PdAuSn8 in C222, #21 by DFT (LDA) (remark: doubtful) => electronic DOS in a window of about ±0.2 eV centered on the Fermi energy 0.422 states/eV per atom
GaH2F in P4/mmm by DFT-PBEsol => electronic DOS in a window of about ±0.2 eV centered on the Fermi energy 0.063 states/eV per atom
CaCu5 in P6/mmm, #191, +1.5% biaxial strain in the (0001) plane by DFT-PBEsol => electronic DOS in a window of about ±0.2 eV centered on the Fermi energy 0.422 states/eV per atom, direction-averaged in-plane stress σip (positive for tension) 1.807 GPa
rutile WO2 in P42/mnm, -3% biaxial strain in the (110) plane by optB88-vdW => electronic DOS in a window of about ±0.2 eV centered on the Fermi energy 0.212 states/eV per atom
PbHg3SeTe3 in P4/mmm, #123, at 4.5 GPa by optB86b-vdW (remark: doubtful) => electronic DOS in a window of about ±0.2 eV centered on the Fermi energy 0.408 states/eV per atom
ZrCo2 in Fd-3m by SCAN => electronic DOS in a window of about ±0.2 eV centered on the Fermi energy 1.173 states/eV per atom
PdPtTe2 in P-3m1, #164, +2.4% uniaxial strain along [1-100] by revPBE => electronic DOS in a window of about ±0.2 eV centered on the Fermi energy 0.499 states/eV per atom
tetragonal tungsten disilicide in I4/mmm, #139, +2% uniaxial strain along [001] by DFT-r2SCAN => electronic DOS in a window of about ±0.2 eV centered on the Fermi energy 0.077 states/eV per atom
VMoN2 in P-6m2, #187, -0.5% biaxial strain in the (0001) plane by DFT-PBEsol => electronic DOS in a window of about ±0.2 eV centered on the Fermi energy 0.505 states/eV per atom, elastic strain energy 1.042 meV/atom, direction-averaged in-plane stress σip (positive for tension) -3.543 GPa
LiNbNCl in P-6m2, #187 by DFT-PBE => electronic DOS in a window of about ±0.2 eV centered on the Fermi energy 0.507 states/eV per atom
TiPb2S4Se2 in P-3m1, #164 by optB88-vdW => electronic DOS in a window of about ±0.2 eV centered on the Fermi energy 0.478 states/eV per atom
Pt3SSe5 in P3m1 by DFT (LDA) => electronic DOS in a window of about ±0.2 eV centered on the Fermi energy 0.231 states/eV per atom